TiCuGe (space group P-62m) by r2SCAN -> near-Fermi-level density of states (DOS, window half-width ≈ 0.2 eV) 0.794 states/eV per atom
LaPdGaSn (space group R3m), on the lattice of LaPdGaAl by r2SCAN -> product of resistivity and electron mean free path in the ab plane 13.16 10⁻¹⁶ Ω m², c-axis resistivity–mean free path product 23.02 10⁻¹⁶ Ω m²
Al2STe2 (space group Imm2) by SCAN+rVV10 -> volume 28.8 Å^3/atom
Al4PNSb2 (space group P-4m2, No. 115) by PBEsol -> formation energy per atom -0.21 eV per atom